Computed values

## amorphous InGaZnO4 of low density (5.24 g/cm³), Ga atom (neighbours O at 1.83, 1.84, 1.92 and 1.96 Å; nearest metal Zn at 3.12 Å; 1.78 Å from the defect) at an O vacancy (charge +2; the missing O was bonded to 2 Ga and 1 Zn; nearest metals Ga at 1.8 Å, Ga at 2.0 Å, Zn at 2.3 Å, Zn at 3.0 Å and Zn at 3.7 Å)
HSE06 ΔSCF on r2SCAN geometries results
remark: not checked against measurements; a learned potential made the glass; includes a lasting rearrangement of the glass; without the cell's charged background, about 0.2 eV higher per unit of positive charge
core-level Ga 2p binding-energy shift (relative to its element's mean in the defect-free film): 0.40 eV